We ran N12 on C10H6Tl2F4N4 in C2/m (at 2 GPa) (remark: doubtful) and found that its hole eff. mass (directional harmonic avg.) is 2.294 m_e.
When monoclinic InGa5Al2As8 in C2 (pressurized to 1.5 GPa) is calculated with DFT-PBEsol, the hole eff. mass (directional harmonic avg.) is 0.121 m_e.
We ran r2SCAN+rVV10 on r-BN in R3m (pressurized to 4.5 GPa) (remark: doubtful) and found that its hole eff. mass (directional harmonic avg.) is 0.899 m_e.
When orthorhombic YAuSnS3 in Cmcm is calculated with DFT-r2SCAN, the hole eff. mass (directional harmonic avg.) is 0.354 m_e.
When triclinic C10H8Cl2CuI2N2 in P-1 (+1.5% strain along the [100] axis, no transverse cell relaxation) is calculated with HSE06+D3(BJ) (remark: doubtful), the hole eff. mass (directional harmonic avg.) is 1.565 m_e.
We ran MS0 on triclinic C32H34N2O2Se2 in P-1 and found that its hole eff. mass (directional harmonic avg.) is 4.553 m_e.
We ran DFT-PBEsol on hexagonal HfSiC2 in P63mc and found that its hole eff. mass (directional harmonic avg.) is 1.119 m_e.
When orthorhombic C7H9N in Fdd2 is calculated with r2SCAN+D3(BJ) (remark: doubtful), the hole eff. mass (directional harmonic avg.) is 3.576 m_e.
When vacancy-ordered double perovskite Rb2PtCl6 in Fm-3m is calculated with MS-PBEl, the hole eff. mass (directional harmonic avg.) is 2.838 m_e.
We ran DFT-PBEsol on YTaN2O in Fmmm (on the lattice of LaTaN2O) and found that its hole eff. mass (directional harmonic avg.) is 0.343 m_e.
We ran DFT-r2SCAN on trigonal BaSrIn4O8 in P-31m (remark: doubtful) and found that its hole eff. mass (directional harmonic avg.) is 3.202 m_e.
When tetragonal Pb5S2SeTe2 in I4mm ((110) biaxial strain, ε_∥ = +2.4%, ε_⊥ = 0) is calculated with BLYP, the hole eff. mass (directional harmonic avg.) is 0.391 m_e.
We ran vdW-DF-C09 on rhombohedral SnCd4Te5 in R3m and found that its hole eff. mass (directional harmonic avg.) is 0.677 m_e.
We ran MN15-L on cubic Zr3TiO8 in P-43m ((001) biaxial strain, ε_∥ = +2.4%, ε_⊥ = 0) (remark: doubtful) and found that its hole eff. mass (directional harmonic avg.) is 2.717 m_e.
When monoclinic Pb2H2Cl4 in P21/c is calculated with r2SCAN+rVV10, the hole eff. mass (directional harmonic avg.) is 1.217 m_e.
When monoclinic C6H4N2O4 in P21/c (pressurized to 3 GPa) is calculated with r2SCAN+D4 (remark: doubtful), the hole eff. mass (directional harmonic avg.) is 2.756 m_e.
We ran HLE17 on CaMn2O8 in P-3m1 (remark: doubtful) and found that its hole eff. mass (directional harmonic avg.) is 3.755 m_e.
We ran DFT-PBEsol on tetragonal Ag3InAl2Se6 in I-4 (pressurized to 4 GPa) and found that its hole eff. mass (directional harmonic avg.) is 0.289 m_e.
We ran SG4 on hexagonal KVSe2 in P63/mmc and found that its hole eff. mass (directional harmonic avg.) is 0.930 m_e, its G_H is 40.82 GPa, its VRH-averaged elastic modulus E is 100.2 GPa, its C11 is 112.8 GPa and its C12 is 38.54 GPa.
When SrNiF6 in R-3 is calculated with DFT-PBEsol (remark: doubtful), the hole eff. mass (directional harmonic avg.) is 4.085 m_e.
We ran PBEsol+U on Nb2MoO8 in Cmm2 and found that its hole eff. mass (directional harmonic avg.) is 2.258 m_e.
We ran DFT-HSE06 on cubic Cs2KYBr6 in Fm-3m (remark: doubtful) and found that its hole eff. mass (directional harmonic avg.) is 1.850 m_e.
When I2Br in C2 is calculated with rev-vdW-DF2, the hole eff. mass (directional harmonic avg.) is 0.798 m_e.
We ran r2SCAN+rVV10 on Sr2Pb4O4BrCl3 in P1 (-3% biaxial strain in the (001) plane, other dimensions held) and found that its hole eff. mass (directional harmonic avg.) is 1.917 m_e, its ΔE vs. the undeformed cell is 11.60 meV atom⁻¹ and its ⟨σ_∥⟩ (tension positive) is -2.575 GPa.